Sr$_2$MgB$_2$O$_6$(100) slab (C2/m, monoclinic), 4.0 Å slab; DFT-PBEsol; electron affinity χ 1.46 eV
Au$_9$HgSn$_2$(100) slab (C2, monoclinic), 13.1 Å slab; DFT-PBE; surface energy 0.42 J m-2
AlGa5Se6, sheet; hybrid DFT (HSE06) (remark: doubtful); ionization energy 6.30 eV
Ga$_2$O$_3$, (100)-cut slab, thickness ≈ 12 Å, In substituted for the outermost Ga; DFT-PBE; electron affinity χ 4.48 eV
hcp Co, substitutional Pt impurity, doped with 4.17% platinum; DFT-PBEsol; length of lattice vector a 2.472 Å; c 3.989 Å; average bond length at the dopant site (12 nearest neighbors) 2.509 Å; volume change per atom 2.178 %
SnPtTe$_4$ (P2/m, monoclinic), Sb-for-Sn substitution, 1 of 4 replaced; rev-vdW-DF2; density of electronic states g(E) within roughly 0.4 eV on either side of the Fermi level 0.424 states/eV per atom
Ti2AlC MAX phase (P63/mmc); DFT-PBEsol; density of electronic states g(E) within roughly 0.4 eV on either side of the Fermi level 0.409 states/eV per atom
Ga$_3$P$_2$As(100) slab (I$\bar{4}$m2, tetragonal), 3.9 Å slab; PET-MAD-S 1.6 (machine-learned potential); surface energy 0.64 J m-2